First-principles data

We ran r2SCAN+rVV10 on the reaction O-H* + HfCpCl3 → O-Hf(C5H5)Cl2* + HCl (HfCpCl3 = trichloro(cyclopentadienyl)hafnium) at a full inhibitor layer of aniline (bound by aniline + OH* → C6H6N* + H2O; 4.2 per nm²), less one molecule per cell, on OH-terminated amorphous HfO2 (6.7 OH nm⁻²) (1.19 nm² cell) (remark: not checked against measurements; one patch of a glass that a learned potential made; other bonds change too) and found that its reaction energy from the separated reactants to the separated products is 0.44 eV.